{"formula": "bare tungsten(110)", "case": "reaction Ru(EtCp)2 → C14H17Ru* + H* (by C-H scission; Ru(EtCp)2 = bis(ethylcyclopentadienyl)ruthenium) at a full inhibitor layer of (dimethylamino)trimethylsilane (bound by SiMe3(NMe2) → SiC5H14N* + ½ H2; 2.0 per nm²), less one molecule per cell,, 1.48 nm² cell", "xc": "r2SCAN+rVV10", "remark": "other bonds change too", "Bader partial charge on the reacting W atom in the transition-state structure [e]": 0.24, "Bader partial charge on the reacting C atom in the transition-state structure [e]": -0.41, "Bader partial charge on the reacting H atom in the transition-state structure [e]": -0.12}